Simulation summary

At the r2SCAN+rVV10 level, monoclinic Th2CuTe6 (P21/m) shows an enthalpy of formation of -1.02 eV/atom.